Calculated properties

Compound; System; Method; Remark; Enthalpy of reaction at 298 K [kJ mol⁻¹]
the gas-phase abstraction Pt(CH3)2(cod) + Cl → Pt(cyclo[CH2CH2CHCHCH2CHCHCH])(CH3)2 + HCl; cod: 1,5-cyclooctadiene; PBE0-D3(BJ)//ωB97X-D3(BJ); the same calculation in ωB97M-V missed its lab check on transition metals' reaction enthalpies; -64.5